Computed values

r²SCAN+rVV10 predicts that PbAl2I2Br6 (C2/m) has an energy separation between the two highest valence bands of 0.00 eV.